Simulation summary

formula  space group  method  r2SCAN band gap with spin-orbit coupling [eV]  lab value
K<sub>2</sub>BaCdAs<sub>2</sub>  No. 26  r²SCAN with spin–orbit coupling  0.50  -
cinnabar-type HgSe  -  r²SCAN with spin–orbit coupling  1.03  HgSe (F-43m): band gap = 0.0 eV (zero-gap material)
Cu6Hg3As4S12  R3  r²SCAN with spin–orbit coupling  0.51  -
Bi<sub>2</sub>O<sub>3</sub>  No. 167  r²SCAN with spin–orbit coupling  2.32  Bi2O3 (cubic): band gap = 2.9 eV (300 K, approximate)
KGaI<sub>4</sub>  No. 14  r²SCAN with spin–orbit coupling  2.74  -
K2(H2O2)(C2O4)  C2/c  r²SCAN with spin–orbit coupling  4.02  -
Al<sub>2</sub>O<sub>3</sub>  No. 148  r²SCAN with spin–orbit coupling  6.88  Al2O3 (phase not stated): band gap = 8.7 eV
Al<sub>5</sub>Sb<sub>3</sub>Se<sub>3</sub>  No. 25  r²SCAN with spin–orbit coupling  1.07  -
La<sub>2</sub>CuInS<sub>5</sub>  No. 36  r²SCAN with spin–orbit coupling  0.49  -
HgNiF<sub>6</sub>  No. 148  r²SCAN with spin–orbit coupling  1.78  -
Na<sub>2</sub>ThGeSe<sub>4</sub>  No. 10  r²SCAN with spin–orbit coupling  1.62  -
FrLi<sub>3</sub>S<sub>2</sub>  No. 12  r²SCAN with spin–orbit coupling  3.37  -